CrIr on amorphous HfO2; r2SCAN meta-GGA (remark: a learned potential made the glass; this method failed a lab check: effective work function on HfO₂); effective work function: 4.38 eV